{"formula": "undercoordinated C atom substituting for Si in the topmost layer and bonded only to three C near the boundary between SiO2 and the polar faces of 4H-SiC (model 4)", "case": "0.9 Å into the 4H-SiC from interface 1, the Si face, (0001), of 4H-SiC against SiO2, total charge 0, reaction: C• + HF → C-F + H", "xc": "LC-ωPBE", "remark": "one path at one site in one model; not checked against measurements", "initial-state energy, E_IS, with the lone neutral dangling bond and HF in the gas phase as the energy zero [eV]": -0.03, "saddle-point energy relative to the neutral dangling bond and HF at infinite separation [eV]": 2.79, "energy of the final state with respect to the neutral dangling bond plus free HF [eV]": 1.54, "reaction energy for infinitely separated reactants and products [eV]": 1.40}
{"formula": "the gas-phase dissociation GeCl2(OMe) → GeCl(OMe) + Cl", "xc": "r²SCAN-D4//ωB97X-D3(BJ)", "remark": "not checked against measurements", "BDE(0 K) [eV]": 2.05}
{"formula": "one O2 molecule on free-standing monolayer h-BN with a four-atom hole (one N and its three neighbours) whose 6 rim atoms are replaced by O", "case": "at the transition state for passing through", "xc": "r²SCAN+rVV10", "remark": "within the noise", "imaginary frequency along the reaction coordinate with the sheet fixed [cm⁻¹]": 86}
{"formula": "one copper atom on free-standing graphene with a six-atom hole (one ring) whose 6 rim atoms each carry one hydrogen atom", "xc": "RPBE on r²SCAN+rVV10 geometries", "remark": "the same calculation in r2SCAN+rVV10 missed its lab check", "E_sheet + E_free atom − E_sheet+atom at the most stable site [eV]": 0.25, "energy change from an adatom on the pristine sheet to the most stable site [eV]": -0.36}
{"formula": "an adlayer of NH on Si-terminated Mo5Si3(110)", "case": "1.01 nm² cell", "xc": "r²SCAN+rVV10//rev-vdW-DF2", "remark": "not checked against measurements", "average formation energy per adsorbed species at 1.0 per square nanometre, relative to NH3 and H2 in the gas phase [eV]": -0.91, "average formation energy per adsorbed species at 4.0 per square nanometre, relative to NH3 and H2 in the gas phase [eV]": -0.75, "average formation energy per adsorbed species at 6.0 per square nanometre, relative to NH3 and H2 in the gas phase [eV]": -0.67, "average formation energy per adsorbed species at 8.0 per square nanometre, relative to NH3 and H2 in the gas phase [eV]": -0.66, "average formation energy per adsorbed species at 9.9 per square nanometre, relative to NH3 and H2 in the gas phase [eV]": -0.56}
{"formula": "gas-phase SeOF4 fragmenting into SeF4 and atomic oxygen", "xc": "PBE0-D3(BJ)//ωB97X-D3(BJ)", "remark": "not checked against measurements", "BDE(0 K) [eV]": 1.79}
{"formula": "amorphous indium gallium zinc oxide with an atomic ratio of In:Ga:Zn = 3:1:1", "case": "O atom (bonded to 3 In at 2.12 to 2.15 Å), quenched sample no. 3, free of defects", "xc": "HSE06 on r²SCAN geometries", "remark": "such values missed their lab check; a learned potential made the glass", "¹⁷O quadrupole coupling constant (C_Q) [MHz]": 4.97}
{"formula": "AuAl2 (purple plague)", "sg": "Fm-3m", "case": "fluorite structure, uniaxial tension along [111], all other stress components relaxed", "xc": "DFT-PBEsol", "tensile Cauchy stress σ at a strain of 1% [GPa]": 1.24, "tensile Cauchy stress σ at a strain of 2.5% [GPa]": 3.07, "tensile Cauchy stress σ at a strain of 5% [GPa]": 6.00, "tensile Cauchy stress σ at a strain of 7.5% [GPa]": 8.83, "tensile Cauchy stress σ at a strain of 10% [GPa]": 11.3, "tensile Cauchy stress σ at a strain of 12.5% [GPa]": 13.1}
{"formula": "one Ga atom filling a single Si vacancy in the top atomic layer of the Si-terminated (10-12) facet of TaSi2", "xc": "rev-vdW-DF2", "perpendicular height of gallium measured from the outermost atoms of the clean surface [Å]": 0.19, "off-center displacement of Ga [Å]": 0.19, "r(Ga–nearest Si) [Å]": 2.60, "r(Ga–nearest Ta) [Å]": 2.75, "Bader charge on Ga [e]": -0.16, "Δr_max (host atoms) [Å]": 0.05}
{"formula": "the gas-phase dissociative electron attachment e⁻ + WOF → WF + O⁻", "xc": "PBE0-D3(BJ)//ωB97X-D3(BJ)", "remark": "not checked against measurements", "thermodynamic threshold (T = 0 K) [eV]": 6.17}
{"formula": "decomposition of surface-bound CCHCHCHCHCC to surface-bound CCHCHCCHCC and hydrogen adatom on Mo(110)", "xc": "rev-vdW-DF2", "remark": "not checked against measurements", "reaction energy with each species adsorbed separately [eV]": -0.28}
{"formula": "SiF3* → SiF2* + F* on the Si-terminated tetragonal MoSi2(112) surface", "xc": "r²SCAN+rVV10//rev-vdW-DF2", "remark": "the same calculation in rev-vdW-DF2 missed its lab check", "barrier height from the adsorbed reactant to the transition state [eV]": 0.42}